First-principles data

transition-state theory on r²SCAN+rVV10 predicts that the reaction C8H11O3Si* + H* → C8H12O3Si at a full inhibitor layer of trimethoxy(phenyl)silane (bound by SiPh(OMe)3 + H* → SiC8H11O2* + CH4O; 2.5 per nm²) on a-HfO2 with an OH site density of 6.7 sites/nm² (A = 1.19 nm² per cell) (remark: this method missed its lab check on layers' densities and losses; an unconfirmed saddle; one patch of a glass that a learned potential made; the loss may only thin the layer; with estimated vibrations) has a log10 of the net rate per site in s⁻¹, ignoring competing reactions (150 °C) of -3.3, a log10 of the net rate per site in s⁻¹, ignoring competing reactions (250 °C) of 1.2, a log10 of the net rate per site in s⁻¹, ignoring competing reactions (350 °C) of 3.3 and a log10 of the net rate per site in s⁻¹, ignoring competing reactions (450 °C) of 4.7. r²SCAN+rVV10 gives bis(2,4-dimethylpentadienyl)ruthenium adsorbed on amorphous Al2O3 with 7.2 OH per nm² (2.22 nm² cell) (remark: one patch of a glass that a learned potential made; the slab has a lower form) a change in the cell's dipole moment on adsorption (positive if its positive end points outward) of 0.40 e Å, a zero-point correction to the adsorption energy of 0.04 eV and a harmonic entropy of adsorption (250 °C, 1 bar) of -190 J/(mol K).